First-principles data

With DFT-r2SCAN, we obtain for a tetragonal Al5GaFe4(110) slab (P4/mmm, #123) (slab thickness = 6.2 Å) a density of states within about 0.2 eV of the Fermi level of 0.553 states/eV per atom, a spin polarisation near the Fermi level of -46.46 % and a largest spin moment on one atom of 2.517 μB.
Calculations on a hexagonal Pd2ZrSb(10-10) slab (P63/mmc, #194) (slab thickness = 7.7 Å) with DFT-r2SCAN yield a density of states within about 0.2 eV of the Fermi level of 0.474 states/eV per atom.
Calculations on an orthorhombic Zn2YGe2(110) slab (Cmcm, #63) (slab thickness = 7.8 Å) with DFT-PBEsol yield a surface energy of 1.25 J/m².
With DFT (LDA), we obtain for a 2D sheet of monoclinic Sn2MnO2Cl2 (C2/m, #12) (1-layer) (remark: not the ground state) a largest spin moment on one atom of 4.331 μB.
Calculations on the (10-10) surface of SrZnO2 (P3121) (16.3 Å film) with DFT-r2SCAN yield a surface energy of 1.06 J/m².
With DFT (LDA), we obtain for tetragonal CoIr4 (I4/m, #87) a net magnetic moment of 0.15 μB per atom.
With DFT-HSE06, we obtain for a rhombohedral GaZnAu6Ba2(10-10) slab (R-3m, #166) (slab thickness = 7.9 Å) (remark: doubtful: it includes the strain energy of another functional's geometry) a surface energy of 0.60 J/m².
With DFT-PBEsol, we obtain for a rhombohedral AuBa2O2I(11-20) slab (R-3m, #166) (slab thickness = 6.5 Å) an ionization potential of 3.73 eV.
With DFT-PBEsol, we obtain for an alpha-molybdenum monoboride(100) slab (slab thickness = 4.7 Å) a density of states within about 0.2 eV of the Fermi level of 0.741 states/eV per atom.
Experimentally, Pd4P (amorphous) has a bulk modulus of 160 GPa. Calculations on tetragonal Pd4P (I41/a, #88) with DFT-PBEsol yield a bulk modulus of 185 GPa.
With DFT-r2SCAN, we obtain for tetragonal Ta4N5 (I4/m, #87) a density of states within about 0.4 eV of the Fermi level of 0.176 states/eV per atom.
Calculations on monoclinic Ga2ZnCu2Se3S2 (Cm, #8) with AM05 (remark: doubtful: it includes the strain energy of another functional's geometry) yield a formation energy of -0.48 eV per atom.
With MS-B86bl, we obtain for a neutral Sr antisite on the Ba site in cubic Sn3SrBa4O12 (Im-3m, #229) (cell size N_atoms = 40) a density of states within about 0.4 eV of the Fermi level of 0.765 states/eV per atom.
Calculations on the (100) surface of YNbSn (P4/nmm) (6.2 Å film) with rev-vdW-DF2 (remark: doubtful: it includes the strain energy of another functional's geometry) yield a surface energy of 1.57 J/m².
With DFT-r2SCAN, we obtain for a Bi atom occupying a Ge lattice site in trigonal La3GeS2 (P-3m1, #164) (sublattice concentration 1/4) a density of states within about 0.4 eV of the Fermi level of 0.418 states/eV per atom.
Calculations on an Au atom occupying a Zn lattice site in monoclinic ZnAg2SiO4 (Pc, #7) (sublattice concentration 1/4) with DFT-HSE06 yield a lattice constant a of 5.612 Å, a lattice constant b of 5.556 Å, a lattice constant c of 8.842 Å and a change in volume per atom of 1.911 %.
Calculations on a Mg atom occupying a Hf lattice site in tetragonal Hf2Ge (I4/mcm, #140) (sublattice concentration 1/16) with DFT-r2SCAN yield a lattice constant a of 6.608 Å, a lattice constant c of 5.290 Å, a mean distance from the doped site to its 15 nearest neighbours of 3.224 Å and a change in volume per atom of 0.272 %.
With DFT-r2SCAN, we obtain for a neutral S vacancy in monoclinic GaIn3Te3S (Cm, #8) (cell size N_atoms = 32) a mean outward shift of the defect site's first shell of neighbours of -0.215 Å and a largest shift of a host atom of 0.562 Å.
Calculations on InGa3Al2P6 (C222) with DFT-r2SCAN yield a lattice constant a of 5.545 Å, a lattice constant b of 16.59 Å and a lattice constant c of 5.531 Å.
Calculations on monoclinic GaAu2Te3 (Cc, #9) with DFT-PBEsol yield a formation energy of -0.11 eV per atom.
With DFT-HSE06, we obtain for PbSn2ZnSe4 (P1) a computed band gap of 0.92 eV.
With PET-OMat-S (machine-learned potential), we obtain for TiGaAl (I41/amd) a lowest optical phonon at the zone centre (negative if imaginary) of 83.06 cm⁻¹.
Calculations on SrCa4O5 (C2/m) with rigid-ion Morse (force field) yield a bulk modulus of 108 GPa.
Calculations on the (10-10) surface of Ti5V7 (P-3m1) (12.9 Å film) with HSE12s (remark: doubtful: it includes the strain energy of another functional's geometry) yield a surface energy of 1.80 J/m².